Calculated properties

We ran DFT-r2SCAN on CaK₂H₄ (I4/mmm) and found that its computed band gap is 3.86 eV.
When CoNiLi₂O₄ (P2/m) is calculated with DFT-r2SCAN, the computed band gap is 0.00 eV.
We ran DFT-r2SCAN on Ta₂LaKO₇ (Amm2) and found that its computed band gap is 2.80 eV.
We ran DFT-r2SCAN on Mo₂TiC₃ (P3̄m1) and found that its computed band gap is 0.00 eV.